Within HSE06 at r²SCAN's lattice, the N_{O}–Si_{Hf} pair in ferroelectric orthorhombic hafnium oxide (net charge +1, oxygen site of coordination number 3, defect symmetry C1) is found to have an interatomic distance d_Si–O from the defect Si, averaged over 3 adjacent O atoms of 1.675 Å and a N–O bond length at the defect of 1.511 Å. Within PBEsol at r²SCAN's lattice, the Si_{Ge}–Y_{Ge} pair in quartz-type germanium dioxide (charge state -1, C1 symmetry) (remark: the structure may be metastable in r2SCAN) is found to have an interatomic distance d_Si–O from the defect Si, averaged over 3 adjacent O atoms of 1.632 Å. The N_{O}–Si_{La} pair in hexagonal lanthanum oxide [P-3m1, trigonal] (net charge +2, oxygen site of coordination number 4, defect symmetry C1) was studied in HSE06 at r²SCAN's lattice, where its interatomic distance d_Si–O from the defect Si, averaged over 3 adjacent O atoms equals 1.662 Å and its N–O bond length at the defect equals 1.501 Å.